Ge(111), with one H on each top Ge atom, etch step (*Ge)GeH2F → *GeH + GeHF(g) (GeHF leaving), 1.25 nm² cell | HSE06-D3(BJ)//r2SCAN+rVV10 with a CCSD(T) cluster correction (remark: r2SCAN+rVV10 missed its lab check on barriers) | forward barrier height ΔE‡: 1.82 eV | overall reaction barrier, taken as the greatest climb from any state to a later one on the energy profile including desorption: 1.82 eV